MgNb2Ir2Zn3 (I-42d) by r2SCAN meta-GGA => shear modulus 51 GPa, tensile modulus 140 GPa